Ag5Pd (R32, rhombohedral) | r2SCAN+D3(BJ) | computed band gap 0.00 eV